According to HSE06, Ir<sub>4</sub>CoAl<sub>5</sub> (No. 123) has an electronic density of states near the Fermi level (within about 0.2 eV) of 0.153 states/eV per atom, a degree of spin polarisation around E<sub>F</sub> of 38.53 % and a maximum spin magnetic moment on a single atom of 1.261 μB.
According to r²SCAN, a (001)-oriented HfCoSi surface (No. 62) (3.5 Å thick film) has a work function φ of 3.63 eV.
At the PBEsol level, the point defect Va<sub>F</sub><sup>0</sup> in perovskite KVF<sub>3</sub> (No. 221) (calculated in a cell of 40 atoms) (remark: not the ground state) shows a net spin magnetization integrated over the cell of 24.93 μB and a maximum spin magnetic moment on a single atom of 2.231 μB.
At the GAM level, a (10-10)-oriented TaMo<sub>2</sub>N<sub>3</sub> surface (No. 162) (12.9 Å thick film) shows a work function φ of 3.71 eV.